{"compound": "Ru deposition on an Ru(10-11) substrate by thermal ALD with sequential exposures to Ru(C(CH2)3)(CO)₃ and HCOOH", "system": "doses: 10 Pa for 2 s then 100 Pa for 10 s, with 5 s purges, tmm: trimethylenemethane", "method": "a mean-field microkinetic model on rev-vdW-DF2 (worse than guessing on published processes)", "remark": "this model missed its lab check; the model has no sink for the precursor's carbon, so any that stays limits growth; no growth of Ru, with solid C favoured; that may be false, as this functional puts deposition too far uphill", "net Ru growth per cycle (100 °C) [atoms/nm²]": 0.00, "net Ru growth per cycle (200 °C) [atoms/nm²]": 0.00}